formula & symmetry & functional & result \\
\hline
Ga3PTe3 & Cc & HSE & calculated least direct gap 1.38 eV \\
KLiV2Si4O12 & C2/m & r²SCAN+U & calculated least direct gap 1.54 eV \\
KNa$_{2}$AlF$_{6}$ (potassium sodium aluminum fluoride) & #146 & r²SCAN & bulk modulus 52 GPa \\
irarsite (IrAsS) & #198 & r²SCAN+rVV10 & formation energy -0.7 eV per atom \\
Co$_{4}$Cr$_{2}$O$_{9}$ (cobalt chromium oxide) & #60 & r²SCAN & volume 9 Å³ per atom \\
HfGe (hafnium germanide) & #63 & r²SCAN & shear modulus 67 GPa; Young's modulus 172 GPa \\
CuCrSe$_{2}$ (copper chromium selenide) & #160 & r²SCAN+rVV10 & bulk modulus 87 GPa \\
LiCaBr5 & Pnma & r²SCAN, of the electrons alone, at long wavelengths & refractive index 2.026; birefringence 0.934 \\